Simulation summary

compound & space group & case & functional & result \\
\hline
HfCoAs & Pnma, orthorhombic & (001) surface, film 10.7 angstroms in thickness & PBEsol+DMFT & largest long-lived d-shell local moment in the paramagnetic state 0.300 Bohr magnetons; largest instantaneous d-shell magnetic moment 1.456 Bohr magnetons; quasiparticle mass renormalization 1.297 \\
chromium mononitride (CrN) & I4/mmm, tetragonal & $\mathrm{Cd_{Cr}}$ defect, 1 in every 16 substituted & PBEsol+DMFT & largest long-lived d-shell local moment in the paramagnetic state 2.741 Bohr magnetons; largest instantaneous d-shell magnetic moment 2.978 Bohr magnetons \\
Fe$_{13}$Si$_{3}$ & Pm$\bar{3}$m, cubic & - & PBEsol+DMFT & largest long-lived d-shell local moment in the paramagnetic state 2.203 Bohr magnetons; largest instantaneous d-shell magnetic moment 2.522 Bohr magnetons \\
Mn3FeP2 & Pm & Cu substituting for Fe, 1 in 4 & PBEsol+DMFT & largest long-lived d-shell local moment in the paramagnetic state 3.151 Bohr magnetons; largest instantaneous d-shell magnetic moment 3.388 Bohr magnetons \\
Nb$_{6}$MnRh & Pm$\bar{3}$, cubic & - & PBEsol+DMFT & largest long-lived d-shell local moment in the paramagnetic state 1.038 Bohr magnetons; largest instantaneous d-shell magnetic moment 2.421 Bohr magnetons \\
B2 cobalt monosilicide & - & $\mathrm{In_{Co}}$ defect, 1 in every 16 substituted & PBEsol+DMFT & largest long-lived d-shell local moment in the paramagnetic state 0.255 Bohr magnetons; largest instantaneous d-shell magnetic moment 1.334 Bohr magnetons \\
rock-salt NbC & Fm-3m & Se substituting for C, 1 in 16 & PBEsol+DMFT & largest long-lived d-shell local moment in the paramagnetic state 0.049 Bohr magnetons; largest instantaneous d-shell magnetic moment 1.663 Bohr magnetons \\
Ag$_{3}$MnF$_{7}$ & - & film with its surfaces parallel to the (010) planes, ≈11-Å-thick layer, indices in the ordered crystal's lattice basis & PBEsol+DMFT & largest long-lived d-shell local moment in the paramagnetic state 2.957 Bohr magnetons; largest instantaneous d-shell magnetic moment 3.078 Bohr magnetons \\
Mn$_{4}$SnSb$_{3}$ & P$\bar{6}$m2, hexagonal & $\mathrm{Pb_{Sn}}$ defect, 1 in every 4 substituted & PBEsol+DMFT & largest long-lived d-shell local moment in the paramagnetic state 2.934 Bohr magnetons; largest instantaneous d-shell magnetic moment 3.201 Bohr magnetons \\
cuprous hexafluoroantimonate (CuSbF$_{6}$) & Fm$\bar{3}$m, cubic & $\mathrm{Ge_{Sb}}$ defect, 1 in every 4 substituted & PBEsol+DMFT & largest long-lived d-shell local moment in the paramagnetic state 0.923 Bohr magnetons; largest instantaneous d-shell magnetic moment 0.995 Bohr magnetons \\
HfFeGe & P4/nmm, tetragonal & - & PBEsol+DMFT & largest long-lived d-shell local moment in the paramagnetic state 0.309 Bohr magnetons; largest instantaneous d-shell magnetic moment 1.741 Bohr magnetons; quasiparticle mass renormalization 1.341 \\
Hf2MoPb & P4/mmm & - & PBEsol+DMFT & largest long-lived d-shell local moment in the paramagnetic state 0.030 Bohr magnetons; largest instantaneous d-shell magnetic moment 1.658 Bohr magnetons; quasiparticle mass renormalization 1.024 \\
Pt$_{5}$NiAs & Pmmm, orthorhombic & $\mathrm{Pb_{As}}$ defect, 1 in every 4 substituted & PBEsol+DMFT & largest long-lived d-shell local moment in the paramagnetic state 0.534 Bohr magnetons; largest instantaneous d-shell magnetic moment 1.063 Bohr magnetons \\
copper cobalt tin selenide (Cu$_{2}$CoSnSe$_{4}$) & I$\bar{4}$2m, tetragonal & $\mathrm{Ge_{Sn}}$ defect, 1 in every 4 substituted & PBEsol+DMFT & largest long-lived d-shell local moment in the paramagnetic state 2.830 Bohr magnetons; largest instantaneous d-shell magnetic moment 2.878 Bohr magnetons \\
PdRhSe$_{3}$ & R$\bar{3}$, rhombohedral & $\mathrm{Nb_{Rh}}$ defect, 1 in every 6 substituted & PBEsol+DMFT & largest long-lived d-shell local moment in the paramagnetic state 0.134 Bohr magnetons; largest instantaneous d-shell magnetic moment 1.706 Bohr magnetons \\
VCo$_{7}$ & Fm$\bar{3}$m, cubic & - & PBEsol+DMFT & largest long-lived d-shell local moment in the paramagnetic state 0.730 Bohr magnetons; largest instantaneous d-shell magnetic moment 1.895 Bohr magnetons \\
Sr$_{2}$Ni$_{2}$As$_{2}$N & C2/m, monoclinic & - & PBEsol+DMFT & largest long-lived d-shell local moment in the paramagnetic state 0.098 Bohr magnetons; largest instantaneous d-shell magnetic moment 1.082 Bohr magnetons; quasiparticle mass renormalization 1.241 \\
SrIrCoO6 & P312 & neutral O vacancy, 27-atom cell & PBEsol+DMFT & largest long-lived d-shell local moment in the paramagnetic state 0.085 Bohr magnetons; largest instantaneous d-shell magnetic moment 1.371 Bohr magnetons \\
HfMoGe & Pnma & (001) surface, 8.3 Å film & PBEsol+DMFT & largest long-lived d-shell local moment in the paramagnetic state 0.130 Bohr magnetons; largest instantaneous d-shell magnetic moment 1.788 Bohr magnetons; quasiparticle mass renormalization 1.070 \\
Rb$_{2}$KMnF$_{6}$ & I4/m, tetragonal & - & PBEsol+DMFT & largest long-lived d-shell local moment in the paramagnetic state 3.915 Bohr magnetons; largest instantaneous d-shell magnetic moment 3.962 Bohr magnetons \\
Nb$_{2}$Cu & - & film with its surfaces parallel to the (001) planes, film thickness ~9 Å & PBEsol+DMFT & largest long-lived d-shell local moment in the paramagnetic state 0.266 Bohr magnetons; largest instantaneous d-shell magnetic moment 1.797 Bohr magnetons; quasiparticle mass renormalization 1.160 \\
Zr$_{3}$Mn$_{2}$Zn & P4/mmm, tetragonal & (110) surface, film 4.5 angstroms in thickness & PBEsol+DMFT & largest long-lived d-shell local moment in the paramagnetic state 1.392 Bohr magnetons; largest instantaneous d-shell magnetic moment 2.401 Bohr magnetons; quasiparticle mass renormalization 1.994 \\
pentavanadium octasulfide (V$_{5}$S$_{8}$) & C2/m, monoclinic & $\mathrm{La_{V}}$ defect (site 3 of 3), 1 in every 10 substituted & PBEsol+DMFT & largest long-lived d-shell local moment in the paramagnetic state 2.123 Bohr magnetons; largest instantaneous d-shell magnetic moment 2.511 Bohr magnetons \\
CaRhPtGa$_{2}$ & P4/nmm, tetragonal & - & PBEsol+DMFT & largest long-lived d-shell local moment in the paramagnetic state 0.000 Bohr magnetons; largest instantaneous d-shell magnetic moment 1.121 Bohr magnetons; quasiparticle mass renormalization 1.024 \\
VCuGa$_{2}$ & P4/mmm, tetragonal & - & PBEsol+DMFT & largest long-lived d-shell local moment in the paramagnetic state 0.297 Bohr magnetons; largest instantaneous d-shell magnetic moment 1.914 Bohr magnetons \\
Hf$_{6}$NiTe$_{2}$ & P31m, trigonal & - & PBEsol+DMFT & largest long-lived d-shell local moment in the paramagnetic state 0.054 Bohr magnetons; largest instantaneous d-shell magnetic moment 1.072 Bohr magnetons \\
D022 VPt$_{3}$ & I4/mmm, tetragonal & - & PBEsol+DMFT & largest long-lived d-shell local moment in the paramagnetic state 0.656 Bohr magnetons; largest instantaneous d-shell magnetic moment 1.972 Bohr magnetons \\
ScFeO3 & Pnma & - & PBEsol+DMFT & largest long-lived d-shell local moment in the paramagnetic state 4.660 Bohr magnetons; largest instantaneous d-shell magnetic moment 4.691 Bohr magnetons \\
fct CoPt & - & $\mathrm{Mn_{Pt}}$ defect, doped with 25% manganese & PBEsol+DMFT & largest long-lived d-shell local moment in the paramagnetic state 3.914 Bohr magnetons; largest instantaneous d-shell magnetic moment 4.018 Bohr magnetons \\
Fe$_{3}$Ir & Fm$\bar{3}$m, cubic & $\mathrm{V_{Ir}}$ (q = 0) defect, supercell of 32 atoms & PBEsol+DMFT & largest long-lived d-shell local moment in the paramagnetic state 2.518 Bohr magnetons; largest instantaneous d-shell magnetic moment 2.776 Bohr magnetons \\
MnPd9Ag2 & P4/mmm & Co substituting for Pd (site 1 of 4), 1 in 18 & PBEsol+DMFT & largest long-lived d-shell local moment in the paramagnetic state 3.984 Bohr magnetons; largest instantaneous d-shell magnetic moment 4.067 Bohr magnetons \\
Co3PdN & Pm-3m & neutral N vacancy, 40-atom cell & PBEsol+DMFT & largest long-lived d-shell local moment in the paramagnetic state 1.358 Bohr magnetons; largest instantaneous d-shell magnetic moment 1.822 Bohr magnetons \\